We ran r2SCAN+rVV10 on polar orthorhombic (Pca21) Hf0.5Zr0.5O2 with Y on 3.12% of the cation sites and F on 1.56% of the anion sites (stress-free, one quasi-random Zr16Hf15YO63F cell, uniform polarization reversal with the polar and spacer layers swapping roles) (remark: this method missed its lab check; another path to the same state is lower; real films switch at far lower fields) and found that its intrinsic switching field from the maximum slope of the energy path, forward is 16.7 MV/cm and its intrinsic coercive field from the maximum slope of the switching path, backward is 14.7 MV/cm.